Computed values

- Ba2Pd2Sn [Fdd2]: r²SCAN electrons per atom (filled shells, Sn 5p) 3.6, band centre from the Fermi level (filled shells, Sn 5p) -2.23 eV
- trigonal Br6CeCsHg [P312]: r2SCAN+rVV10 quadrupole coupling size (Br) 109 MHz, highest NQR line (Br) 58.4 MHz